Q: What does rev-vdW-DF2 give for the decomposition of surface-bound CH2CCH to surface-bound CHCCH and hydrogen adatom on Cu(111)?
A: The C-H bond length in the transition state (breaking bond) is 1.75 Å, the ν‡ (magnitude of the imaginary frequency, fixed slab) is 1067 cm-1, the net QTAIM charge on the adsorbate in the transition state is -0.64 e and the ZPE correction to the forward barrier is -0.16 eV.

Q: What does rev-vdW-DF2 give for the surface step CH2CHCHCHO* + O* → CH2CHCHCO* + OH* on the (211) face of iridium (remark: a much lower path may exist)?
A: The C-H bond length in the transition state (breaking bond) is 1.49 Å, the forming H-O bond distance at the TS is 1.14 Å, the ν‡ (magnitude of the imaginary frequency, fixed slab) is 1009 cm-1, the net QTAIM charge on the adsorbate in the transition state is -0.98 e and the ZPE correction to the forward barrier is -0.16 eV.

Task: estimate the rev-vdW-DF2 result for the reaction Ni(dmap)2* → Ni(CH3N(CH3)CH2C(CH3)O)(dmap)* + H* on Ni/Si-terminated NiSi(111) (dmap: 1-dimethylamino-2-propoxide).
Answer: C-H bond length in the transition state (breaking bond) 1.98 Å, ν‡ (magnitude of the imaginary frequency, fixed slab) 111 cm-1, net QTAIM charge on the adsorbate in the transition state -0.44 e and ZPE correction to the forward barrier -0.19 eV

Q: What does rev-vdW-DF2 give for the reaction Ru(EtCp)* → Ru(cyclo[C(CH2CH3)CCHCHCH])* + H* on Ru(10-15) (remark: the barrier may be far too high, as the path may not begin at the reactant's lowest pose)?
A: The C-H bond length in the transition state (breaking bond) is 1.54 Å, the ν‡ (magnitude of the imaginary frequency, fixed slab) is 989 cm-1, the net QTAIM charge on the adsorbate in the transition state is -0.11 e and the ZPE correction to the forward barrier is -0.14 eV.

Task: estimate the rev-vdW-DF2 result for the surface step CH3CH* + O* → CH3C* + OH* on the (321) face of molybdenum.
Answer: C-H bond length in the transition state (breaking bond) 1.42 Å, forming H-O bond distance at the TS 1.24 Å, ν‡ (magnitude of the imaginary frequency, fixed slab) 1461 cm-1, net QTAIM charge on the adsorbate in the transition state -1.63 e and ZPE correction to the forward barrier -0.13 eV

Task: estimate the rev-vdW-DF2 result for dissociation of cyclo[CH2CH2CH2CHCH]* into cyclo[CH2CH2CHCHCH]* and H* on the Ni-terminated (100) slab of δ-Ni2Si (b < a < c).
Answer: C-H bond length in the transition state (breaking bond) 1.54 Å, ν‡ (magnitude of the imaginary frequency, fixed slab) 812 cm-1, net QTAIM charge on the adsorbate in the transition state -0.18 e and ZPE correction to the forward barrier -0.16 eV

Q: What does rev-vdW-DF2 give for CH3CH2CH2* → CH3CH2CH* + H* on the Si-terminated TaSi2(10-12) surface?
A: The C-H bond length in the transition state (breaking bond) is 1.77 Å, the ν‡ (magnitude of the imaginary frequency, fixed slab) is 914 cm-1, the net QTAIM charge on the adsorbate in the transition state is -1.06 e and the ZPE correction to the forward barrier is -0.14 eV.

Task: estimate the rev-vdW-DF2 result for the decomposition of adsorbed CH3CH2CH2 to adsorbed CH3CH2CH and adsorbed H on silicon-terminated TiSi(210) (indexed with b < c < a) (remark: the barrier may be too low, as DFT didn't follow the whole path).
Answer: C-H bond length in the transition state (breaking bond) 1.62 Å, ν‡ (magnitude of the imaginary frequency, fixed slab) 605 cm-1, net QTAIM charge on the adsorbate in the transition state -1.28 e and ZPE correction to the forward barrier -0.15 eV